Simulation summary

| Crystal | Case | Theory | Remark | Result |
|---|---|---|---|---|
| CH3CC* → CH2CC* + H* on the Al-terminated Al3Ti(110) surface | - | rev-vdW-DF2 | - | C-H distance in the transition state (breaking bond) 1.70 Å; magnitude of the transition state's imaginary frequency (rigid slab) 1096 cm-1; net Bader charge on the adsorbate in the transition state -3.13 e; zero-point correction to the forward barrier -0.17 eV |
| amorphous SiO2 with 4.1 OH per nm² | reaction [C4H9O3P]H* + MoCl5 → [C4H9O3P]MoCl4* + HCl at a full inhibitor layer of butylphosphonic acid (bound by BuPO3H2 + OH* → PC4H10O3* + H2O; 3.4 per nm²), 1.45 nm² cell | optB88-vdW//r2SCAN+rVV10 | not checked against measurements; a chelated product may be lower; one patch of a glass that a learned potential made; the slab has a lower form | reaction energy (from the separated reactants to the adsorbed products) -0.89 eV; reaction energy (from the separated reactants to the separated products) -0.19 eV |
| H-covered amorphous InGaZnO4 (15.5 H/nm², initially bare) | reaction H(g) → H(surface), 1.16 nm² cell | r2SCAN+rVV10 | not checked against measurements; a rebuilt layer, which a real surface needn't reach; electrons probably enter the slab's conduction band, so it's sensitive to the cell and method; one patch of a glass that a learned potential made | mean reaction energy (from zero up to this coverage) -2.62 eV |
| 1 ML H(fcc)/Ru(0001) | Si atom (in C6H19N2Si, which has no bond to the surface; bonded to 2 N and 2 C) of reacted SiMe2(NMe2)2 (turned into C6H19N2Si (with H from the slab, with no bond to the surface)), coverage 0.99 per nm² | r2SCAN+rVV10 | other products may be lower | shortest bond length Si-N 1.69 Å; longest bond length Si-N 1.89 Å; shortest bond length Si-C 1.84 Å; longest bond length Si-C 1.87 Å; height above the adsorbate-free surface's top heavy atom 4.6 Å |
| amorphous oxide with a metal composition of In:Ga:Zn = 2:2:1 | In atom (bonded to 6 O at 2.09 to 2.40 Å), defect-free, quenched sample 4 | r2SCAN with semicore states | such values missed their lab check, which had only other elements; a learned potential made the glass | quadrupole coupling C_Q of ¹¹⁵In 381 MHz |
| elementary step Al(C2H5)2F* → Al(C2H5)F* + C2H5* on IrAl(110) with mixed Al/Ir termination | - | optB88-vdW//rev-vdW-DF2 | the same calculation in rev-vdW-DF2 missed its lab check | activation barrier from the adsorbed reactant 0.15 eV; energy of the transition state relative to the gas-phase reactant -2.10 eV |
| adlayer of SiCl on the Si termination of TaSi2(10-12) | 1.53 nm² cell | r2SCAN+rVV10//rev-vdW-DF2 | not checked against measurements | mean formation energy per adsorbate (0.7 per nm², against SiH4(g), HCl(g) and H2(g)) -1.60 eV; mean formation energy per adsorbate (2.6 per nm², against SiH4(g), HCl(g) and H2(g)) -1.65 eV; mean formation energy per adsorbate (3.9 per nm², against SiH4(g), HCl(g) and H2(g)) -1.64 eV; mean formation energy per adsorbate (7.9 per nm², against SiH4(g), HCl(g) and H2(g)) -1.35 eV; mean formation energy per adsorbate (8.5 per nm², against SiH4(g), HCl(g) and H2(g)) -1.27 eV; mean formation energy per adsorbate (11.8 per nm², against SiH4(g), HCl(g) and H2(g)) -0.81 eV |
| gas-phase reaction MoOCl4 + cyclo[OSiH2OSiH2OSiH2OSiH2] → MoO(OSiH2OSiH2OSiH2OSiH2Cl)Cl3 | second reactant: a molecular model of a siloxane ring of four Si; surface modeled: silica | ωB97X-D3(BJ) | - | Mo-Cl distance (reacting bond in the first reactant) 2.27 Å; Mo-Cl Mayer bond order (reacting bond in the first reactant) 1.09; Hirshfeld charge on the Mo in the first reactant 0.82 e; Si-O distance (reacting bond in the second reactant) 1.63 Å; Si-O Mayer bond order (reacting bond in the second reactant) 1.12; Hirshfeld charge on the Si at the reaction site in the second reactant 0.5 e |
| monoclinic HfO2 | B at an interstitial site (B_{i}), charge -2, spin 1/2, about C1 symmetry, nucleus: Hf with 7 O at 2.02 to 2.40 Å and 1 B at 2.66 Å, 2.66 Å from the atom with the most spin | r2SCAN on HSE06 geometries | hardly checked against measurements for such a metal; this charge is never the stable one; the orbital term is left out, and may be large; the isotropic part lacks core polarization | isotropic ¹⁷⁷Hf hyperfine coupling a 26.2 MHz; axial ¹⁷⁷Hf hyperfine coupling b (A∥ = a + 2b) 1.73 MHz |
| surface reaction SiH3CH3* → SiH2CH3* + H* on the Si-terminated IrSi(011) surface (axes b < a < c) | - | RPBE//rev-vdW-DF2 | the saddle has no imaginary mode on a rigid slab; it probably has a faster way to split; the saddle is mainly another motion than the bond's breaking | energy of the transition state relative to the gas-phase reactant 0.24 eV |
| Lu-doped wurtzite AlN with Lu on 8.33% of cation sites | stress-free, one quasi-random Al44Lu4N48 cell | r2SCAN+rVV10 | - | longitudinal sound speed along c at open circuit 9.41 km/s |
| amorphous Si3N4 with 4.3 NH2 and 4.3 NH per 100 Å² of surface | (cyclopentadienyl)tris(dimethylamido)hafnium adsorbed on a full inhibitor layer of pivalic acid (bound by tBuCOOH + NH2* → C5H9O2* + NH3; 3.4 per nm²), 1.16 nm² cell, gas at 10 Pa | transition-state theory on rev-vdW-DF2//r2SCAN+rVV10 | not checked against measurements; one patch of a glass that a learned potential made; the slab has a lower form; with estimated vibrations | log10 of the equilibrium fractional coverage by the intact molecule, ignoring reactions (250 °C) -9.7 |